DFT results

HSE06 hybrid DFT run on C3Si2Sn5 (Cm) (remark: doubtful: it includes the strain energy of another functional's geometry) finished: E_f = 0.70 eV/atom
DFT (PBEsol) run on anatase-type O2Sn (I41/amd) finished: E_f = -1.68 eV/atom [measured: O2Sn (tetragonal, P42/mnm): formation enthalpy = -581 kJ/mol, or -2.01 eV/atom (293 K)]